Computed values

- AuCo$_{2}$Hf$_{2}$ in P4/mbm: GGA-PBEsol incompressibility 180 GPa
- Mg3Y3AgCuZn in P-6, neutral Zn interstitial, 27-atom cell: HISS (remark: doubtful: a label or description may not fit the structure that was computed) mean density of states in a window of roughly ±0.4 eV centred on E$_{F}$ 0.550 states/eV per atom
- SrMgPt2Zn in I-4m2, Ca substituting for Sr, 1 in 5: PET-OMAD-S (machine-learned potential) substitutional energy 0.0 eV
- tetragonal BaFe2As2 in I4/mmm, (101) surface, 3.7 Å film: GGA-PBEsol mean density of states in a window of roughly ±0.2 eV centred on E$_{F}$ 0.736 states/eV per atom, spin polarization near E$_{F}$ -50.20 %, maximum atom-resolved spin moment 2.103 μB
- Cs3HSe2O8 in C2/m, P substituting for O (site 2 of 3), 12.5% P: HSE calculated maximum gap around the Fermi energy 2.450 eV, calculated energy of the lowest unoccupied state relative to the highest occupied state 2.450 eV, net spin magnetization integrated over the cell 1 μB
- LaCa$_{5}$N$_{4}$ in C2/m: r²SCAN minimum nearest-neighbour distance 2.372 Å
- ZnTl$_{2}$SiTe$_{4}$ in I$\bar{4}$2m, (100) slab, 8.3 Å film: vdW-DF2 electron affinity (EA) 4.9 eV
- Ta6Co7 in R-3m, Zn substituting for Co (6-fold site), 1 in 28: optPBE-vdW (remark: doubtful: it includes the strain energy of another functional's geometry) substitutional energy 0.2 eV
- Au$_{7}$Pt in Fm$\bar{3}$m, neutral vacant Au site (Va$_{\mathrm{Au}}$) (next to 10 Au and 2 Pt), 32-atom cell, Au-rich: GGA-PBEsol defect formation energy 0.8 eV
- Cr3Si-type PtNb$_{3}$, Lu-on-Pt substitution (Lu$_{\mathrm{Pt}}$), 1 in 8: r²SCAN mean density of states in a window of roughly ±0.4 eV centred on E$_{F}$ 0.971 states/eV per atom
- Cu4C4N4Se3S in R3m: LDA (remark: doubtful: it includes the strain energy of another functional's geometry) heat of formation 0.3 eV atom⁻¹
- Co$_{8}$TaTi$_{3}$ in P$\bar{4}$m2, Mo-on-Ti substitution (Mo$_{\mathrm{Ti}}$) (next to 12 Co, 2 Ta and 2 Ti), 1 in 6: r²SCAN (remark: doubtful) mean density of states in a window of roughly ±0.4 eV centred on E$_{F}$ 1.067 states/eV per atom, spin polarization near E$_{F}$ -19.74 %, net spin magnetization integrated over the cell 20.8 μB, maximum atom-resolved spin moment 1.575 μB
- ZrRb$_{2}$Cl$_{2}$I$_{4}$ in C2/m, (001) slab, 19.2 Å film: GGA-PBEsol IP 5.5 eV
- VMg$_{4}$O$_{5}$ in I4/m: rMS-RPBEl (remark: not the ground state; doubtful) hole eff. mass (directional harmonic avg.) 2.585 m0
- Fe$_{2}$Ba$_{2}$OS$_{2}$F$_{2}$ in I4/mmm, neutral vacant S site (Va$_{\mathrm{S}}$), 36-atom cell, from the pure elements: HSE (remark: doubtful: it includes the strain energy of another functional's geometry) defect formation energy 4.5 eV
- Ir$_{3}$B$_{2}$ in Fdd2, neutral vacant B site (Va$_{\mathrm{B}}$), 30-atom cell: HSE mean density of states in a window of roughly ±0.4 eV centred on E$_{F}$ 0.446 states/eV per atom